Task: estimate the r2SCAN result for ScMn2B4 (Immm).
Answer: mean Bader basin volume (Sc) 8.5 Å³, mean Bader basin volume (Mn) 9.9 Å³ and mean Bader basin volume (B) 9.0 Å³

Q: What does r2SCAN give for Zn2(BO3)Cl (R-3c)?
A: The electrons per atom (filled shells, Cl 3p) is 5.7 and the band centre from the valence band top (filled shells, Cl 3p) is -1.30 eV.

Q: What does r²SCAN+rVV10 give for HfZr2Bi3 (Cmcm)?
A: The elastic constant (C44) is 41.6 GPa, the elastic constant (C55) is 75.0 GPa and the elastic constant (C66) is 74.2 GPa.

Task: estimate the r2SCAN result for Sr2MgAu3Zn4 (P-4m2).
Answer: formation energy -0.5 eV per atom